Simulation summary

Crystal	Symmetry	System	Theory	Remark	Result
Al3GaIn2As6	P31m, No. 157	-	DFT-HSE06	-	calculated widest gap near the Fermi level 1.714 eV; calculated gap between filled and empty levels 1.714 eV
Nb2Hf2CN2(100) surface	Imm2, No. 44	6.6 Å film	DFT-HSE06	-	work function 2.83 eV
Hf3C2N(10-10) surface	P-3m1, No. 164	8.4 Å film	DFT-HSE06	-	calculated band gap 0.00 eV
CdBeZnHgTe4	I-4	-	TASK	-	hole mass (harmonic mean over directions) 0.254 m_e
NaLi3S4	C222	-	optB88-vdW	doubtful	hole mass (harmonic mean over directions) 0.826 m_e
Pd5SnTe2	-	neutral Pd vacancy (10-fold site) in a sheet, 32-atom cell, from the pure elements	PET-OMAD-S (machine-learned potential)	-	defect formation energy 1.21 eV
cubic perovskite SrSiO3	-	point defect Ir_Sr, 1 in 8	r2SCAN+rVV10	-	net spin moment of the cell 3 μB; largest spin moment on one atom 2.475 μB
A15 Nb3Ge	Pm-3n	Rh substituting for Ge, 25% Rh	HSE12s	-	density of states within about 0.4 eV of the Fermi level 0.780 states/eV per atom
SrSn2Se3	Pmc21	-	DFT-PBEsol	doubtful: the gap is so narrow that the bands may be inverted	mean electron mass 0.15 m_e
NbTi4N5	Fmmm, No. 69	-	DFT-r2SCAN	-	volume 9.8 Å³/atom
Zn3Hg2S4Se(100) surface	I-4m2, No. 119	5.9 Å film	HISS+SOC	-	calculated smallest direct gap 2.672 eV
RhCo3	P63/mmc	-	r2SCAN+rVV10	-	density of states within about 0.4 eV of the Fermi level 0.805 states/eV per atom; spin polarisation near the Fermi level -62.56 %; largest spin moment on one atom 1.991 μB
α-MoNiO4	C2/m, No. 12	point defect Na_Mo (site 2 of 2), 1 in 4	PBEsol+DMFT	-	largest lasting moment of a d shell in the paramagnet 1.795 μB; largest instantaneous moment of a d shell 1.859 μB
Ag3CoC6N6	P-31m, No. 162	neutral point defect N_C, 32-atom cell	r2SCAN+rVV10	-	net spin moment of the cell 1 μB; largest spin moment on one atom 0.666 μB
B11 TiAu	P4/nmm	Li substituting for Ti, 1 in 16	DFT-PBEsol	-	substitution energy 1.26 eV
ZnCd2Te3(100) surface	C2, No. 5	13.5 Å film	HISS+SOC	-	calculated band gap 2.20 eV